Simulation summary

| Formula | Symmetry | System | Functional | Lowest optical phonon at the zone centre (negative if imaginary) [cm⁻¹] |
|---|---|---|---|---|
| δ′-NbN | P63/mmc | +1% biaxial strain in the (0001) plane, other dimensions held | PET-OMat-S (machine-learned potential) | 173.2 |
| 2H-WSe2 | P63/mmc | +2% uniaxial strain along [11-20] | CHGNet 0.3.0+D3(BJ) (machine-learned potential) | 16.89 |
| nickel dioxide | - | nanosheet, biaxially strained in plane by +3% | PET-MAD-S 1.6 (machine-learned potential) | 509.2 |
| InTe | P63/mmc | on the lattice of InSe | PET-MAD-S 1.6+D3(BJ) (machine-learned potential) | 20.85 |
| boron nitride | Fmm2 | - | LDA | 759.7 |
| theta-alumina | C2/m | ε_[010] = +1%, uniaxial | PBE | 191.8 |
| magnesium tin nitride | P3m1 | constrained to the MgGeN₂ lattice | PBE+D3(BJ) | 84.31 |
| InGaSe2 | R3m | +1% biaxial strain in the (0001) plane | PBE+D3(BJ) | 46.30 |